Calculated properties

crystal	space group	case	theory	E<sub>sol</sub>(P_N) [eV]	heat of solution of phosphorus on the nitrogen sublattice at the solubility limit [eV]	volume change per P atom substituting for N [Å³]
Ti<sub>5</sub>TaN<sub>6</sub>	C2/m, no. 12	P at infinite dilution	r²SCAN	1.88	3.55	11.5
Zr<sub>7</sub>N<sub>8</sub>	P-1, no. 2	P at infinite dilution	r²SCAN	1.47	1.65	9.9
Ti<sub>3</sub>GeN<sub>2</sub>	P6<sub>3</sub>/mmc, no. 194	P at infinite dilution	r²SCAN	1.13	2.36	13.4
ζ-Mn2N	Pbcn	dilute P solute	r²SCAN	-0.04	1.55	13.3
MgTi<sub>5</sub>N<sub>6</sub>	C2/m, no. 12	P at infinite dilution	r²SCAN	1.91	3.36	12.2